DFT results

Within DFT-PBEsol, triclinic silver aluminum gallium oxide (Ag₁₃Al₂Ga₁₁O₂₆) [P-1] (far pair) is found to have a theoretical widest gap in the density of states around EF of 0.792 eV and a theoretical gap between the highest occupied and lowest unoccupied levels of 0.792 eV. Sb at the Mg position in double perovskite MgLa₂GeO₆ (1 in 7) was studied in DSH (remark: doubtful), where its theoretical widest gap in the density of states around EF equals 2.166 eV. A neutral Mo vacancy (site 3 of 4) in Mo4C3 [R3m] (28-atom cell) was studied in DFT-r2SCAN, where its electronic DOS in a window of about ±0.4 eV centered on the Fermi energy equals 0.547 states/eV per atom. A sheet of Sb2Te5 was studied in DFT-r2SCAN, where its E_vac − E_CBM equals 4.27 eV.